DFT results

1. product complex of the gas-phase ligand exchange Sc(Me-amd)Cp2 + SiH2Cl2 → ScCp2Cl + SiH2ClN(C(CH3)(NCH3))(CH3), singlet; Me-amd: N,N'-dimethylacetamidinate: PW6B95-D3(BJ)//ωB97X-D3(BJ) (remark: not checked against measurements) ΔH(298 K) relative to separated reactants -68.7 kJ/mol
2. product complex of the gas-phase ligand exchange Cu(iPr-amd) + SiH(CH3)3 → CuH + Si(CH3)3(N(C(CH3)(NCH(CH3)2))(CH(CH3)2)), singlet; iPr-amd: N,N'-diisopropylacetamidinate: PW6B95-D3(BJ)//ωB97X-D3(BJ) (remark: not checked against measurements) ΔH(298 K) relative to separated reactants -125.1 kJ/mol
3. the product complex of the gas-phase protolysis WH(O)F3 + H2 → WH2(O)F2 + HF, singlet: ωB97M-V//ωB97X-D3(BJ) (remark: not checked against measurements) ΔH(298 K) relative to separated reactants 77.1 kJ/mol
4. the reactant complex of the gas-phase protolysis In(OH)2F + H2O → In(OH)3 + HF, singlet: PW6B95-D3(BJ)//ωB97X-D3(BJ) (remark: not checked against measurements) ΔH(298 K) relative to separated reactants -70.4 kJ/mol
5. product complex of the gas-phase ligand exchange WOF4 + Al(N(CH3)2)3 → WO(N(CH3)2)F3 + Al(N(CH3)2)2F, spin singlet: PBE0-D3(BJ)//ωB97X-D3(BJ) (remark: not checked against measurements) ΔH(298 K) relative to separated reactants -216.8 kJ/mol
6. reactant complex (RC) for the ligand-exchange reaction SnH3Cl + AlH3 → SnH4 + AlH2Cl in the gas phase, spin singlet: ωB97M-V//ωB97X-D3(BJ) (remark: not checked against measurements) ΔH(298 K) relative to separated reactants -49.7 kJ/mol
7. reactant complex of the gas-phase oxidative addition Ir(hfac)(CO) + HCl → IrH(hfac)Cl(CO), singlet; hfac: hexafluoroacetylacetonate: PW6B95-D3(BJ)//ωB97X-D3(BJ) (remark: not checked against measurements) ΔH(298 K) relative to separated reactants -108.8 kJ/mol
8. the product complex of the gas-phase abstraction TaBr5 + GeH3 → TaBr4 + GeH3Br, doublet: PBE0-D3(BJ)//ωB97X-D3(BJ) (remark: not checked against measurements; strong spin-orbit coupling is left out) ΔH(298 K) relative to separated reactants -101.9 kJ/mol
9. reactant complex (RC) for the ligand-exchange reaction SiCl2(CH3)2 + Al(CH3)3 → SiCl(CH3)3 + Al(CH3)2Cl in the gas phase, spin singlet: ωB97M-V//ωB97X-D3(BJ) (remark: not checked against measurements) ΔH(298 K) relative to separated reactants -30.8 kJ/mol
10. prereaction complex for gas-phase formation of Ga(CH3)(OH)2 and CH4 from Ga(CH3)2(OH) and H2O by protonolysis, spin singlet: PBE0-D3(BJ)//ωB97X-D3(BJ) (remark: not checked against measurements) ΔH(298 K) relative to separated reactants -50.1 kJ/mol
11. reactant complex of the gas-phase protolysis Ru(Me-amd)2(CO)2 + HN(CH3)2 → Ru(N(CH3)2)(Me-amd)(CO)2 + HMe-amd, singlet; HMe-amd: N,N'-dimethylacetamidine, Me-amd: N,N'-dimethylacetamidinate: PBE0-D3(BJ)//ωB97X-D3(BJ) (remark: not checked against measurements) ΔH(298 K) relative to separated reactants -41.3 kJ/mol
12. post-reaction complex of the gas-phase protolysis IrF6 + PH3 → Ir(PH2)F5 + HF, 2S + 1 = 4: ωB97M-V//ωB97X-D3(BJ) (remark: not checked against measurements; strong spin-orbit coupling is left out) ΔH(298 K) relative to separated reactants -130.5 kJ/mol